First-principles data

crystal	system	functional	remark	relative change in theoretical tensile strength from the clean GB [%]
interstitial B at the Σ7 (321)[-111] symmetric tilt grain boundary in bcc W	1 B per 0.38 nm² of GB, tension ⊥ GB, 0 K, fixed lateral cell, 60-site bicrystal, min. lateral size 5.5 Å, GB–GB distance 13 Å	PBEsol	not checked against measurements	18.3